Calculated properties

When a (111) slab of L12 titanium trialuminide (film thickness 9.1 Å) is calculated with r²SCAN, the workfunction is 4.42 eV.

When the (11-20) surface of MnFe2Ni (P3m1) (7.3 Å film) is calculated with r2SCAN+rVV10, the surface energy γ is 2.06 J m-2.

We ran HSE12s on HgPb₂Br₄ (No. 12) and found that its calculated E_gap is 1.98 eV.

We ran MACE-MPA-0 (machine-learned potential) on Na substituting for Si in Ba3SiO5 (I4/mcm) (1 in 4) and found that its substitution energy is 10.38 eV.